First-principles data

## rhombohedral Co1 Ni4 Pt2 (R3m, no. 160)
r²SCAN results
a-axis lattice constant: 2.623 Å
lattice parameter c: 43.54 Å
density ρ: 13.13 g cm⁻³
avg. NN distance r$_{NN}$: 2.525 Å
shortest interatomic distance: 2.444 Å